First-principles data

* TiSi2C3 [P3m1, no. 156], uniaxial strain ∥ [0001]: -2%: r2SCAN meta-GGA mean lateral strain ε_lat 0.362 %
* YTeH [P-6m2, no. 187], uniaxial strain ∥ [0001]: -3.6%: r2SCAN meta-GGA mean lateral strain ε_lat 0.833 %
* Cs2LiInCl6 [P-3m1, no. 164], uniaxial strain ∥ [1-100]: -0.75%: HSE06 hybrid DFT mean lateral strain ε_lat 0.126 %
* Al4P3Sb [R3m, no. 160], uniaxial strain ∥ [0001]: -1.2%: r2SCAN meta-GGA mean lateral strain ε_lat 0.248 %
* Al5As4Sb [I-4m2], +1% uniaxial strain along [001]: r2SCAN meta-GGA mean lateral strain ε_lat -0.314 %
* TiWS2Te2 [P-6m2, no. 187], uniaxial strain ∥ [11-20]: +1%: r2SCAN+rVV10 mean lateral strain ε_lat -0.214 %
* Sn3Se4Te2 [P-3m1, no. 164], uniaxial strain ∥ [11-20]: -0.8%: r2SCAN+D3(BJ) mean lateral strain ε_lat 0.284 %
* delafossite copper indium oxide [R-3m, no. 166], uniaxial strain ∥ [0001]: +1%: r2SCAN meta-GGA mean lateral strain ε_lat -0.404 %
* CdI2-type palladium ditelluride, uniaxial strain ∥ [11-20]: -2%: r2SCAN meta-GGA mean lateral strain ε_lat 0.757 %
* AgInSe2 (silver indium selenide) [R-3m, no. 166], uniaxial strain ∥ [1-100]: -0.75%: r2SCAN meta-GGA mean lateral strain ε_lat 0.253 %
* RhAg4 [I4/m], +2.4% uniaxial strain along [001]: r2SCAN meta-GGA mean lateral strain ε_lat -0.927 %
* Nb3Co2Cu [P-3m1, no. 164], uniaxial strain ∥ [11-20]: -2%: r2SCAN meta-GGA mean lateral strain ε_lat 0.697 %